Calculated properties

K2CaCdSb2 (P-4m2) by PET-MAD-S 1.6 (machine-learned potential) -> elastic constant C44 10.46 GPa, Poisson's ratio (Hill average) 0.243, longitudinal speed of sound in a polycrystal 3.262 km/s, transverse speed of sound in a polycrystal 1.901 km/s, elastic Debye temperature 192.5 K
AsIn₅Sb₄ (I4̄m2) by DFT-PBEsol -> elastic constant C44 27.90 GPa, Poisson's ratio (Hill average) 0.295, Vickers hardness (empirical estimate) 3.217 GPa, longitudinal speed of sound in a polycrystal 3.595 km/s, transverse speed of sound in a polycrystal 1.939 km/s, elastic Debye temperature 200.3 K
WVSi4 (P4/nmm) by PET-OMat-S (machine-learned potential) -> elastic constant C44 175.3 GPa, Poisson's ratio (Hill average) 0.200, longitudinal speed of sound in a polycrystal 7.239 km/s, transverse speed of sound in a polycrystal 4.433 km/s, elastic Debye temperature 615.0 K
BaGeSiSrZn₂ (P3m1) by PET-MAD-S 1.6 (machine-learned potential) -> elastic constant C44 35.71 GPa, Poisson's ratio (Hill average) 0.196, longitudinal speed of sound in a polycrystal 4.526 km/s, transverse speed of sound in a polycrystal 2.784 km/s, elastic Debye temperature 310.6 K
AlInZr₂ (I4/mmm) by MACE-MPA-0 (machine-learned potential) -> elastic constant C44 78.12 GPa, Poisson's ratio (Hill average) 0.298, longitudinal speed of sound in a polycrystal 4.948 km/s, transverse speed of sound in a polycrystal 2.653 km/s, elastic Debye temperature 321.1 K
Ta₃W₂Zr (P4/mmm) by PET-OMat-S (machine-learned potential) -> elastic constant C44 42.07 GPa, Poisson's ratio (Hill average) 0.373, longitudinal speed of sound in a polycrystal 3.955 km/s, transverse speed of sound in a polycrystal 1.778 km/s, elastic Debye temperature 226.8 K
Zr4NiCu (P4/mmm) by MACE-MPA-0 (machine-learned potential) -> elastic constant C44 59.19 GPa, Poisson's ratio (Hill average) 0.342, longitudinal speed of sound in a polycrystal 4.968 km/s, transverse speed of sound in a polycrystal 2.432 km/s, elastic Debye temperature 303.9 K
Sc₃Si₂Zn₄ (P6̄2m) by PET-MAD-S 1.6 (machine-learned potential) -> elastic constant C44 83.11 GPa, Poisson's ratio (Hill average) 0.214, longitudinal speed of sound in a polycrystal 5.970 km/s, transverse speed of sound in a polycrystal 3.600 km/s, elastic Debye temperature 466.6 K
As₂Cd₂KRb (P4mm) by DFT-PBEsol -> elastic constant C44 11.56 GPa, Poisson's ratio (Hill average) 0.253, longitudinal speed of sound in a polycrystal 3.119 km/s, transverse speed of sound in a polycrystal 1.793 km/s, elastic Debye temperature 195.6 K
SrCaCu2 (Fm-3m) by DFT-PBEsol -> elastic constant C44 19.37 GPa, Drude plasma energy (mean over directions) 5.586 eV, resistivity times mean free path, ρλ (mean over directions) 9.982 10⁻¹⁶ Ω m², Poisson's ratio (Hill average) 0.284, longitudinal speed of sound in a polycrystal 3.726 km/s, transverse speed of sound in a polycrystal 2.046 km/s
Co₃RuSr₈ (Pm3̄m) by DFT-PBEsol -> elastic constant C44 3.92 GPa, largest spin moment on one atom 0.903 μB, Poisson's ratio (Hill average) 0.274
AlGaSe₆Zn₃ (R3m) by PET-OMAD-S+D3(BJ) (machine-learned potential) -> elastic constant C44 19.05 GPa, Poisson's ratio (Hill average) 0.331
C₆Nb₅W (P6̄m2) by SevenNet-l3i5 (machine-learned potential) -> elastic constant C44 112.2 GPa, Poisson's ratio (Hill average) 0.287, longitudinal speed of sound in a polycrystal 7.254 km/s, transverse speed of sound in a polycrystal 3.963 km/s, elastic Debye temperature 581.8 K
Ti4ZrMo3C4 (R3m) by PET-MAD-S 1.6 (machine-learned potential) (remark: doubtful: the cell is unstable against strain in DFT) -> elastic constant C44 69.75 GPa, Poisson's ratio (Hill average) 0.326, longitudinal speed of sound in a polycrystal 6.450 km/s, transverse speed of sound in a polycrystal 3.280 km/s, elastic Debye temperature 463.1 K
ScGa2AlO6 (R-3) by MACE-MPA-0 (machine-learned potential) -> elastic constant C44 68.59 GPa, Poisson's ratio (Hill average) 0.264, longitudinal speed of sound in a polycrystal 7.646 km/s, transverse speed of sound in a polycrystal 4.330 km/s, elastic Debye temperature 654.0 K
TaMo2 (P4/mmm) by PET-OMat-S (machine-learned potential) -> elastic constant C44 68.02 GPa, Poisson's ratio (Hill average) 0.339, longitudinal speed of sound in a polycrystal 5.249 km/s, transverse speed of sound in a polycrystal 2.593 km/s, elastic Debye temperature 340.5 K
NbZn₂Zr₃ (P4/mmm) by MACE-MPA-0 (machine-learned potential) -> elastic constant C44 52.89 GPa, Poisson's ratio (Hill average) 0.331, longitudinal speed of sound in a polycrystal 4.634 km/s, transverse speed of sound in a polycrystal 2.328 km/s, elastic Debye temperature 289.0 K
Cd2Hg2SeTe3 (P3m1) by Stillinger-Weber (force field) -> elastic constant C44 16.46 GPa, Poisson's ratio (Hill average) 0.320, longitudinal speed of sound in a polycrystal 3.140 km/s, transverse speed of sound in a polycrystal 1.616 km/s, elastic Debye temperature 169.1 K
HgS₃Zn₂ (P6₃mc) by PET-OMat-S+D3(BJ) (machine-learned potential) -> elastic constant C44 23.67 GPa, Poisson's ratio (Hill average) 0.331, longitudinal speed of sound in a polycrystal 4.315 km/s, transverse speed of sound in a polycrystal 2.168 km/s, elastic Debye temperature 260.5 K
C₂InMgZr₄ (P6̄m2) by PET-MAD-S 1.6 (machine-learned potential) (remark: doubtful: the cell is unstable against strain in DFT) -> elastic constant C44 37.26 GPa, Poisson's ratio (Hill average) 0.243, longitudinal speed of sound in a polycrystal 5.250 km/s, transverse speed of sound in a polycrystal 3.058 km/s, elastic Debye temperature 379.7 K
Al₃CuGa₂Y₃ (P6̄2m) by PET-OMAD-S (machine-learned potential) -> elastic constant C44 74.64 GPa, Poisson's ratio (Hill average) 0.219, longitudinal speed of sound in a polycrystal 5.354 km/s, transverse speed of sound in a polycrystal 3.212 km/s, elastic Debye temperature 394.6 K
C₃N₃NbTi₅ (P3m1) by PET-MAD-S 1.6 (machine-learned potential) -> elastic constant C44 191.3 GPa, Poisson's ratio (Hill average) 0.238, longitudinal speed of sound in a polycrystal 9.337 km/s, transverse speed of sound in a polycrystal 5.478 km/s, elastic Debye temperature 837.1 K
Nb4Ta3Mo2 (P-3m1) by MACE-MPA-0 (machine-learned potential) -> elastic constant C44 57.09 GPa, Poisson's ratio (Hill average) 0.415, longitudinal speed of sound in a polycrystal 4.683 km/s, transverse speed of sound in a polycrystal 1.786 km/s, elastic Debye temperature 231.8 K
AsIn₅P₂Sb₂ (R3m) by PET-MAD-S 1.6 (machine-learned potential) -> elastic constant C44 22.28 GPa, Poisson's ratio (Hill average) 0.299, Vickers hardness (empirical estimate) 3.677 GPa, longitudinal speed of sound in a polycrystal 3.994 km/s, transverse speed of sound in a polycrystal 2.138 km/s, elastic Debye temperature 229.4 K
CaIrLaSr₂ (P4/mmm) by PET-MAD-S 1.6 (machine-learned potential) -> elastic constant C44 17.16 GPa, Poisson's ratio (Hill average) 0.279, longitudinal speed of sound in a polycrystal 3.454 km/s, transverse speed of sound in a polycrystal 1.912 km/s, elastic Debye temperature 186.0 K
La₂P₂PdPt (P6̄m2) by PET-OMat-S (machine-learned potential) -> elastic constant C44 37.70 GPa, Poisson's ratio (Hill average) 0.326, longitudinal speed of sound in a polycrystal 4.412 km/s, transverse speed of sound in a polycrystal 2.242 km/s, elastic Debye temperature 270.1 K
Pd₂Zn₃ (R3̄m) by PET-MAD-S 1.6 (machine-learned potential) -> elastic constant C44 29.57 GPa, Poisson's ratio (Hill average) 0.403, longitudinal speed of sound in a polycrystal 3.955 km/s, transverse speed of sound in a polycrystal 1.593 km/s, elastic Debye temperature 222.5 K
GaIrMgTi (F4̄3m) by DFT-r2SCAN -> elastic constant C44 117.7 GPa, Poisson's ratio (Hill average) 0.327
As₄Ga₃In₂Sb (R3m) by PET-MAD-S 1.6 (machine-learned potential) -> elastic constant C44 28.25 GPa, Poisson's ratio (Hill average) 0.270, Vickers hardness (empirical estimate) 4.642 GPa, longitudinal speed of sound in a polycrystal 4.237 km/s, transverse speed of sound in a polycrystal 2.380 km/s, elastic Debye temperature 265.1 K
Ba2SrCaCd (P4/mmm) by PET-OMat-S (machine-learned potential) -> elastic constant C44 3.78 GPa, Poisson's ratio (Hill average) 0.318, longitudinal speed of sound in a polycrystal 2.468 km/s, transverse speed of sound in a polycrystal 1.275 km/s, elastic Debye temperature 111.8 K
PtSrZn₂ (R3̄m) by PET-OMat-S (machine-learned potential) -> elastic constant C44 17.16 GPa, Poisson's ratio (Hill average) 0.340, longitudinal speed of sound in a polycrystal 3.356 km/s, transverse speed of sound in a polycrystal 1.653 km/s, elastic Debye temperature 195.6 K
GeInS₃ (P3̄1m) by PET-MAD-S 1.6+D3(BJ) (machine-learned potential) -> elastic constant C44 25.68 GPa, Poisson's ratio (Hill average) 0.280, longitudinal speed of sound in a polycrystal 4.832 km/s, transverse speed of sound in a polycrystal 2.673 km/s, elastic Debye temperature 312.6 K